Computed values

RhCo8S8 (space group I4/mmm), Fe substituting for Co, 1 in 16 by DFT-r2SCAN -> length of lattice vector a 6.937 Å, cell length c 9.813 Å, average distance from the dopant site to its 4 nearest neighbors 2.134 Å, ΔV_atom/V_atom 0.025 %
tetragonal Y2FePt3Ge4 (space group P-4m2, tetragonal), Pd incorporated on the Pt sublattice (4-fold site), 1 in 12 by DFT-HSE06 -> substitutional energy 0.49 eV
orthorhombic In5N2As3 (space group Imm2, orthorhombic), P incorporated on the As sublattice (site 1 of 2), 1 in 9 by DFT-r2SCAN -> mean density of states in a window of roughly ±0.4 eV centred on E_F 0.037 states/eV per atom
hexagonal Ba4SrGaAl5 (space group P-6m2, hexagonal), Zn incorporated on the Ga sublattice, 1 in 4 by vdW-DF-cx -> mean density of states in a window of roughly ±0.4 eV centred on E_F 0.650 states/eV per atom
hexagonal Ti12AlCd3P2 (space group P-6, hexagonal) by PET-OMat-S (machine-learned potential) -> polycrystalline transverse sound velocity 2.654 km s⁻¹, θ_D from elastic constants 343.3 K
rhombohedral ordered Ge3.5Si2.5C (space group R3m, rhombohedral), neutral vacancy on the Si sublattice (next to 4 Ge), 42-atom cell by DFT-PBEsol -> mean density of states in a window of roughly ±0.4 eV centred on E_F 0.177 states/eV per atom
tetragonal MnAu3(100) slab (space group I4/mmm, tetragonal), 8.0 Å film by DFT-PBEsol -> workfunction 4.89 eV
RbTiSe2, (001) thin film, about 8 Å thick (on the ordered crystal's own axes), with Te for the outermost Se by DFT-HSE06 -> highest spin moment of any atom 0.920 μB
gamma2-Mn5Al8 (space group R3m), W substituting for Mn (next to 7 Al and 5 Mn), 1 in 10 by DFT-HSE06 (remark: doubtful: it includes the strain energy of another functional's geometry) -> substitutional energy -0.39 eV
tetragonal CrPd8(100) slab (space group I4/mmm, tetragonal), 8.2 Å film by DFT-PBEsol (remark: not the ground state) -> total magnetic moment per atom 0.29 μB per atom
orthorhombic TaRhSi(001) slab (space group Pnma, orthorhombic), 10.9 Å film by BEEF-vdW (remark: doubtful: it includes the strain energy of another functional's geometry) -> specific surface energy 2.92 J m⁻²
rhombohedral Mn2AuN(11-20) slab (space group R-3m, rhombohedral), 7.2 Å film by DFT-r2SCAN -> workfunction 4.34 eV
W2MoGe2Si4 (space group I4mm), neutral Mo vacancy, 36-atom cell by DFT-r2SCAN -> average outward movement of the atoms coordinating the defect site -0.032 Å, maximum host-atom displacement 0.078 Å
trigonal Pt3SeS3Te2 (space group P3m1, trigonal), neutral vacancy on the Te sublattice (site 2 of 2), 36-atom cell, from the pure elements by PET-MAD-S 1.6 (machine-learned potential) (remark: doubtful: it includes the strain energy of another functional's geometry) -> formation enthalpy 1.72 eV
HgMg2Zn2SeTe4 (space group Cm) by DFT-r2SCAN -> m_e* 0.12 m_e
tetragonal Mg2AgGaSe4(100) slab (space group I-42m, tetragonal), 14.9 Å film by mBEEF -> IP 6.34 eV